At the Boltzmann equation in r2SCAN, with Al's mass set to 69.7 level, chalcopyrite Ga₀.₅Al₀.₅P (temperature: 300, grain: 20, mass of: Al, mass: 69.7) shows a mean phonon thermal conductivity κph for 20 nm grains at 300 K from the Boltzmann transport equation with r2SCAN force constants and an altered mass for one atomic species of 7.40 W/mK.
Experimentally, GaAs (F-43m) has a thermal conductivity of 0.455 W/(cm K), or 45.5 W/(m K) and a thermal conductivity of 0.45 W/(cm K), or 45 W/(m K) (zincblende). At the r2SCAN level, zinc-blende GaAs [F-43m] shows a κL along a at 300 K (BTE, r2SCAN) of 44.31 W/mK, a κph(300 K) parallel to b from the Peierls–Boltzmann equation at the r²SCAN level of 44.31 W/mK, a c-axis κ_lat at 300 K from first-principles Boltzmann transport (r²SCAN) of 44.31 W/mK, a r2SCAN BTE mean free path Λ50 at 50% thermal conductivity accumulation at 300 K of 180.4 nm, a directionally averaged lattice thermal conductivity κl at 300 K for a monoisotopic composition (Peierls–Boltzmann equation, r2SCAN) of 45.36 W/mK and a fractional four-phonon contribution to the inverse lifetime of heat-carrying phonons at 300 K from Boltzmann transport theory at the r2SCAN level of 10.3 %.